We ran transition-state theory on optB88-vdW//r2SCAN+rVV10 on (cyclopentadienyl)trimethoxohafnium adsorbed on a full inhibitor layer of aniline (bound by aniline + OH* → C6H6N* + H2O; 4.2 per nm²) on amorphous HfO₂ with 6.7 OH/nm² (1.19 nm² slab cell, gas phase at 10 Pa) (remark: not checked against measurements; one patch of a glass that a learned potential made; with estimated vibrations) and found that its base-10 logarithm of the equilibrium fractional coverage of the intact adsorbate at 250 °C, without reactions is -7.2.
When the reaction C2H5S* + H2 → C2H6S + H* at a full inhibitor layer of diethyl sulfide (bound by Et2S → C2H5S* + C2H5*; 2.5 per nm²) on bare Ru(0001) surface (surface cell area 1.57 nm²) is calculated with optB88-vdW//r2SCAN+rVV10 (remark: r2SCAN+rVV10 missed its lab check on layers' densities and losses; a bond of the adsorbed molecule is much longer than in the gas; the reference surface relaxed to a lower form), the ΔE‡ (from the adsorbed state) is 1.18 eV.